DFT results

Task: estimate the LAK on r²SCAN geometries result for an O atom (bonded to 1 In, 1 Ga and 2 Zn; 2.64 Å from the defect) at an O vacancy holding one H (charge -1; as H on metal; the missing O was bonded to 2 In and 2 Zn; nearest metals Zn at 1.7 Å, Zn at 2.0 Å, In at 2.1 Å, In at 2.1 Å and In at 3.1 Å) in a-InGaZnO (In:Ga:Zn = 1:1:2) (remark: such values missed their lab check; a learned potential made the glass; it may ionize in a larger cell; metals trap two of the electrons, and in HSE06 such forms are almost never as stable as charge +1).
Answer: oxygen-17 quadrupolar coupling C_Q -3.67 MHz

Q: What does HSE06 on r²SCAN geometries give for an O atom (bonded to 4 In; 2.99 Å from the defect) at an O vacancy (charge 0; the missing O was bonded to 4 In; nearest metals In at 2.0 Å, In at 2.1 Å, In at 2.3 Å, In at 2.8 Å and In at 3.4 Å) in amorphous In2O3 (remark: such values missed their lab check; a learned potential made the glass; the structure isn't a minimum in HSE06; it may ionize in a larger cell)?
A: The oxygen-17 quadrupolar coupling C_Q is -2.57 MHz.

Task: estimate the LAK on r²SCAN geometries result for an O atom (bonded to 2 Ga and 1 Zn; 3.68 Å from the defect) at an O vacancy holding one H (charge -1; as H on metal; the missing O was bonded to 2 Ga and 2 Zn; nearest metals Zn at 1.6 Å, Ga at 1.8 Å, Ga at 2.1 Å, Zn at 2.2 Å and Ga at 3.2 Å) in amorphous Ga-Zn-O with Ga:Zn = 5:1 (remark: such values missed their lab check; a learned potential made the glass; metals trap two of the electrons).
Answer: oxygen-17 quadrupolar coupling C_Q 5.01 MHz

Task: estimate the LAK on r²SCAN geometries result for an O atom (bonded to 2 In and 1 Ga; 2.54 Å from the defect) at an O vacancy holding two H (charge 0; as two H on metals; the missing O was bonded to 2 In and 2 Ga; nearest metals Ga at 2.0 Å, Ga at 2.0 Å, In at 2.6 Å, In at 2.6 Å and Ga at 3.5 Å) in amorphous In-Ga oxide (In:Ga = 2:1) (remark: such values missed their lab check; a learned potential made the glass).
Answer: oxygen-17 quadrupolar coupling C_Q 4.47 MHz

Q: What does r²SCAN give for an O atom (bonded to 1 In and 2 Ga; 3.49 Å from the defect) at an O vacancy holding one H (charge -1; as H on metal; the missing O was bonded to 1 In and 2 Ga; nearest metals Ga at 1.6 Å, In at 1.7 Å, Ga at 2.2 Å, Ga at 3.3 Å and In at 3.4 Å) in amorphous In-Ga oxide (In:Ga = 1:5) (remark: such values missed their lab check; a learned potential made the glass; metals trap two of the electrons, and in HSE06 such forms are almost never as stable as charge +1; includes a lasting rearrangement of the glass)?
A: The oxygen-17 quadrupolar coupling C_Q is -5.00 MHz and the asymmetry parameter η of the electric field gradient tensor is 0.88.

Q: What does r²SCAN give for an O atom (bonded to 1 In and 2 Ga; to 2 In and 2 Ga without the defect; 2.42 Å from the defect) at an O vacancy holding two H (charge 0; as two H on metals; the missing O was bonded to 3 In and 1 Ga; nearest metals In at 2.1 Å, Ga at 2.2 Å, In at 2.4 Å, In at 2.4 Å and Ga at 3.7 Å) in a-InGaZnO (In:Ga:Zn = 3:2:1) (remark: such values missed their lab check; a learned potential made the glass; the sign means little, as η is near 1)?
A: The oxygen-17 quadrupolar coupling C_Q is -3.39 MHz and the asymmetry parameter η of the electric field gradient tensor is 0.98.

Task: estimate the LAK on r²SCAN geometries result for an O atom (bonded to 2 In and 1 Ga; 3.05 Å from the defect) at interstitial H (charge -1; as a hydroxyl; nearest metals Ga at 2.5 Å, Ga at 2.6 Å, In at 2.9 Å, In at 3.1 Å and Ga at 3.3 Å) in amorphous In-Ga-O with In:Ga = 1:2 (remark: such values missed their lab check; a learned potential made the glass; it may ionize in a larger cell; metals trap two of the electrons, and in HSE06 such forms are almost never as stable as charge +1).
Answer: oxygen-17 quadrupolar coupling C_Q -4.21 MHz

Task: estimate the LAK on r²SCAN geometries result for an O atom (bonded to 4 In; 2.97 Å from the defect) at an O vacancy holding two H (charge 0; as two H on metals; the missing O was bonded to 3 In; nearest metals In at 1.8 Å, In at 2.2 Å, In at 2.3 Å, In at 3.1 Å and In at 3.3 Å) in amorphous In-Zn-O with In:Zn = 5:1 (remark: such values missed their lab check; a learned potential made the glass; includes a lasting rearrangement of the glass).
Answer: oxygen-17 quadrupolar coupling C_Q -2.84 MHz